Calculated properties

| formula | system | method | remark | result |
|---|---|---|---|---|
| OH-terminated amorphous Ta₂O₅ (4.7 OH nm⁻²) | bis(ethylcyclopentadienyl)ruthenium adsorbed on a full inhibitor layer of butanethiol (bound by BuSH + OH* → C4H9S* + H2O; 3.1 per nm²), 1.27 nm² periodic slab, gas held at 10 Pa | transition-state theory on r2SCAN+rVV10 | not checked against measurements; one patch of a glass that a learned potential made; the slab has a lower form; with estimated vibrations | log10 of the equilibrium fractional coverage by the intact molecule, ignoring reactions (250 °C) -7.1 |
| amorphous oxide with a metal composition of In:Ga:Zn = 5:1:6 | O atom (bonded to 1 In and 2 Zn at 1.97 to 2.09 Å), sample 3, generated by quenching, no defect introduced | r2SCAN | such values missed their lab check; a learned potential made the glass; the sign means little, as η is near 1 | quadrupole coupling C_Q of ¹⁷O 2.53 MHz; field-gradient asymmetry η 0.95 |